Computed values

## D4 silver antimony telluride, (110) facet, 12.0 Å thick film
r2SCAN meta-GGA results
E_vac − E_CBM: 4.0 eV

## HfCrP in Pnma, (001) surface, 14.9 Å film
vdW-DF-cx results
density of states within about 0.2 eV of the Fermi energy: 0.772 states/eV per atom
spin polarisation of the electronic states near the Fermi level: 29.26 %
largest atomic spin magnetic moment: 0.782 μB